Calculations on the reaction SnCl2(g) + H* → SnHCl2* (insertion in a surface bond) at a surface Si atom on hydrogen-terminated Si(111) surface (in-plane supercell area of 1.15 nm²) with transition-state theory on HSE06-D3(BJ)//r2SCAN+rVV10 with a CCSD(T) cluster correction (remark: not checked against measurements) yield a log10 of the rate of crossing the barrier in s⁻¹ (from the gas at 1 Torr, per free site, 400 °C) of -6.7, a log10 of the rate of crossing the barrier in s⁻¹ (from the gas at 1 Torr, per free site, 600 °C) of -4.8, a log10 of the rate of crossing the barrier in s⁻¹ (from the gas at 1 Torr, per free site, 800 °C) of -3.6, a log10 of the rate of crossing the barrier in s⁻¹ (from the gas at 1 Torr, per free site, 1000 °C) of -2.7, a log10 of the rate constant of crossing the barrier in s⁻¹ (from the adsorbed state, 400 °C) of 0.8 and a log10 of the rate constant of crossing the barrier in s⁻¹ (from the adsorbed state, 600 °C) of 3.4.